Calculated properties

ScMoN2 (P63/mmc), (10-11) surface | DFT-r2SCAN | work function 2.36 eV
monoclinic C2 W1 Y2 (C2/c, monoclinic), (11-1) surface | DFT-r2SCAN | work function 3.34 eV
BaLaCu4 (P6/mmm), (0001) surface | DFT-r2SCAN | work function 2.04 eV
trigonal Ag3 In2 Mn1 (P-3m1, trigonal), (01-11) surface | DFT-r2SCAN | work function 4.23 eV
Y2RuIr (P4/mmm), (212) surface | DFT-r2SCAN | work function 3.27 eV
rhombohedral Ni5 Pd3 (R-3m, rhombohedral), (0001) surface | DFT-r2SCAN | work function 4.73 eV
orthorhombic Ga2 Ir1 Ni6 Zn3 (Pmmm, orthorhombic), (311) surface, non-spin-polarized | DFT-r2SCAN | work function 4.89 eV
orthorhombic La1 S4 Sc2 (Cmcm, orthorhombic), (023) surface | DFT-r2SCAN | work function 3.93 eV
orthorhombic Ac2 Ba2 Ge1 S1 Se2 (Pmma, orthorhombic), (001) surface | DFT-r2SCAN | work function 2.20 eV
trigonal La6 Rh5 (P-31c, trigonal), (10-11) surface | DFT-r2SCAN | work function 2.70 eV
cubic As1 Pt1 Ru1 (Fm-3m, cubic), (211) surface | r²SCAN+rVV10 | work function 4.74 eV
tetragonal Bi1 Ti2 Zn1 (P4/mmm, tetragonal), (110) surface | DFT-r2SCAN | work function 4.11 eV
MoN2 (R-3m), (10-17) surface | r²SCAN+rVV10 | work function 6.06 eV
MgPt4Sn (I4/mmm), (001) surface | DFT-PBEsol | work function 4.03 eV
cubic Ni1 Os1 Ta6 (Pm-3, cubic), (210) surface, non-spin-polarized | DFT-r2SCAN | work function 4.36 eV
rhombohedral C1 Ti3 (R-3m, rhombohedral), (01-15) surface | DFT-PBEsol | work function 3.72 eV